Simulation summary

DFT-PBEsol run on gold finished: average DOS within approximately ±0.2 eV of the Fermi level = 0.284 states/eV per atom, average Fermi velocity = 13.37 10⁵ m/s, directionally averaged bare plasma frequency = 8.923 eV, ⟨ρλ⟩ (orientational average) = 8.373 10⁻¹⁶ Ω m²; vs expt.: plasma energy = 8.6 eV (Drude model)